Calculated properties

## ordered CdS$_{0.2}$Se$_{0.4}$Te$_{0.4}$ (R3m)
DFT (r2SCAN) results
remark: without LO-TO splitting
ω$_{max}$(Γ): 213 1/cm

## SnPd$_{7}$ (Fm$\bar{3}$m)
SOGGA results
remark: without LO-TO splitting
ω$_{max}$(Γ): 233 1/cm